Simulation summary

NaCuH2S2 (Pm) by r2SCAN meta-GGA → orientationally averaged effective hole mass (harmonic average) 0.688 m₀
cubic perovskite SrNbO3 (Pm-3m) by BLYP → ΔHf -3.02 eV per atom
CaCu2O3 (Pmmn), [100] axis strained uniaxially by -3% by r2SCAN meta-GGA → mean density of states in a window of roughly ±0.4 eV centred on EF 0.285 states/eV per atom, E(ε) − E(0) 4.934 meV atom⁻¹
VTi5C6 (C2/m), biaxially strained by +0.75% in the (100) plane by GFN1-xTB (tight binding) → average volume per atom 9.5 Å3/atom
V2B (I4/mcm), at p = 20 GPa by DFT-LDA → average volume per atom 9.4 Å3/atom
Ba4Al6O12Se (I-43m) by r2SCAN meta-GGA → crystal density 3.751 g/cm³, average distance from each atom to its closest neighbor 1.984 angstrom, lattice parameter a 9.545 angstrom, mean Se-site bond distance (CN = 4) 3.262 angstrom
Cu2Ti3O8 (C2/m) by r2SCAN meta-GGA → ΔHf -2.49 eV per atom
Co6PtGe4 (P3m1), biaxially strained by -3% in the (0001) plane by r2SCAN meta-GGA → net magnetic moment μ 0.63 μB/atom
triclinic magnesium pyrovanadate, biaxially strained by +1.5% in the (001) plane by DFT (PBEsol) (remark: doubtful) → effective mass of electrons 4.98 m₀
Ag2MnGeS4 (I-4), spins parallel by OFR2 → largest atomic spin magnetic moment 4.173 Bohr magnetons
PdWS2Se2 (P-3m1) by rev-vdW-DF2 → ΔHf -0.29 eV per atom
Sr2Ni2SnSi3 (Cm), [100] axis strained uniaxially by -0.75% by r2SCAN meta-GGA → lattice parameter a 8.765 angstrom, cell parameter along the b axis 8.344 angstrom, c 8.875 angstrom, crystal density 5.233 g/cm³, average distance from each atom to its closest neighbor 2.572 angstrom, shortest Sr–X distance (X in the first shell) 3.125 angstrom
Ca2Ir4InSi3 (P-4m2) by SevenNet-l3i5 (machine-learned potential) → c44 19.14 GPa, Voigt-Reuss-Hill Poisson ratio ν_VRH 0.406, vL (polycrystal) 4.333 km s⁻¹, polycrystalline transverse sound velocity 1.721 km s⁻¹, Debye temperature from elastic constants 220.8 K
C2H6Zn (P2_1/c), at p = 4 GPa by HSE12s (remark: doubtful) → orientationally averaged effective hole mass (harmonic average) 1.585 m₀
Rb4MoS4 (P-43m) by r2SCAN meta-GGA → lattice parameter a 6.676 angstrom, crystal density 3.159 g/cm³, average distance from each atom to its closest neighbor 2.783 angstrom, shortest Mo–X distance (X in the first shell) 2.318 angstrom, first-shell Mo bond distance (max.) 2.318 angstrom
ScRhGe (P-62m), [11-20] axis strained uniaxially by -0.8% by r2SCAN meta-GGA → average volume per atom 16.4 Å3/atom
Zr3Fe2Rh (P4/mmm) by TM → theoretical band gap Eg 0.00 eV
Ni4Ag (I4/m) by EAM (force field) → average volume per atom 12.4 Å3/atom
InGaAsSb (P3m1), lattice fixed to that of InGaPSb by WC → theoretical band gap Eg 0.00 eV
GaNCl (C2/m) by r²SCAN+rVV10 (remark: doubtful) → theoretical direct gap Eg,dir 3.398 eV
Ca4Bi2O (I4/mmm), +1.5% uniaxial strain along [100], other dimensions held by r2SCAN meta-GGA → orientationally averaged effective hole mass (harmonic average) 0.226 m₀, E(ε) − E(0) 1.633 meV atom⁻¹, stress along the uniaxial loading direction (positive for tension) 1.456 GPa
NdNi4Cu (Cmmm), biaxially strained by +0.75% in the (001) plane by DFT (PBEsol) → lattice strain perpendicular to the (001) planes -0.598 %
C16H24I4CuN2 (C2) by HSE06+D3 → crystal density 2.303 g/cm³, average distance from each atom to its closest neighbor 1.250 angstrom, lattice parameter a 10.81 angstrom, cell parameter along the b axis 7.655 angstrom, c 14.27 angstrom, lattice angle β of the conventional cell 94.73 degrees
Co4NiAg3 (R-3m) by EAM (force field) → softest optical mode frequency at q = 0 (negative if unstable) 67.50 cm^-1